First-principles data

Fe2Pd5Pt5 (C2/m) | r2SCAN meta-GGA | Fe 3d projected DOS at the Fermi level (states/eV per Fe atom) 0.43 | Pd 4d projected DOS at the Fermi level (states/eV per Pd atom) 0.60 | Pt 5d projected DOS at the Fermi level (states/eV per Pt atom) 0.69
CuS3O9 (Cc, monoclinic) | r2SCAN meta-GGA | modulus of elasticity in shear 12.2 GPa | Young's modulus E 33.0 GPa | lateral contraction ratio ν 0.35 | density ρ 2.85 g/cc | K 35.8 GPa | universal anisotropy 2.4
KNiFe(PO4)2 (P2_1/c, monoclinic) | r²SCAN+U | K 3p orbital occupancy per atom 6.0 | occupied K 3p band center relative to the valence band maximum -11.29 eV | Ni 3d orbital occupancy per atom 8.2 | occupied Ni 3d band center relative to the valence band maximum -2.41 eV | Fe 3d orbital occupancy per atom 5.6 | occupied Fe 3d band center relative to the valence band maximum -5.80 eV
Ca3AuN (Pnma, orthorhombic) | r2SCAN meta-GGA | CIE L* 46 | CIE a* 11 | colour coordinate b* -25 | metric chroma C*_ab 27
ZnInSnS4 (Imma, orthorhombic) | r2SCAN meta-GGA | volume per atom 22.1 Å3/atom
HfZr2N3 (P-3m1, trigonal) | r2SCAN meta-GGA | electric field gradient (EFG) V_zz at hafnium nuclei 2.02 ×10²¹ V/m² | electric field gradient asymmetry η at the hafnium nucleus 0.00 | size of the Hf NMR quadrupolar coupling C_Q 164 MHz | highest pure quadrupole resonance frequency of hafnium 35.2 MHz | electric field gradient (EFG) V_zz at zirconium nuclei -0.40 ×10²¹ V/m² | electric field gradient asymmetry η at the zirconium nucleus 0.00
La2Ir4Ga3Sn (P-4m2, tetragonal) | r2SCAN meta-GGA | ΔH_f -0.78 eV atom⁻¹
VMnNiPt (Pmmm) | r2SCAN meta-GGA | plasma frequency 3.82 eV | rms band velocity at the Fermi level 3.89 ×10⁵ m/s | product of electrical resistivity ρ and carrier mean free path λ 15.1 ×10⁻¹⁶ Ω m² | min. plasma freq. 3.57 eV | max. plasma freq. 4.10 eV | resistivity–mean free path product along the best axis 14.1 ×10⁻¹⁶ Ω m²